When hydrogen adatom on the Ir(211) surface precovered with 1.6 hfac per nm² (1.82 nm² cell, hfac: hexafluoroacetylacetonate) is calculated with rev-vdW-DF2 (remark: this method missed its lab check on clean surfaces; the clean surface's cell may differ in width), the adsorption energy relative to that on the clean surface (positive = destabilized) is 0.04 eV.
When NO adsorbed on Ru(0001) precovered with 2,3-dimethylbutadiene at 1.3 molecules per nm² (1.59 nm² cell, dmbd: 2,3-dimethylbutadiene) is calculated with RPBE//rev-vdW-DF2 (remark: the same calculation in rev-vdW-DF2 missed its lab check on clean surfaces; the clean surface's cell may differ in width), the adsorption energy relative to that on the clean surface (positive = destabilized) is -0.02 eV.
We ran rev-vdW-DF2 on MoO2Br2 adsorbed on Mo(321) already carrying 6.3 Br adatoms per square nanometre (slab area 1.11 × 10⁻¹⁴ cm² per cell) (remark: this method missed its lab check on clean surfaces; the layer rearranges into a higher form than its reference, and a lower one may exist; an adsorbed state may be short-lived; it may split as it lands) and found that its adsorption energy relative to that on the clean surface (positive = destabilized) is 2.89 eV.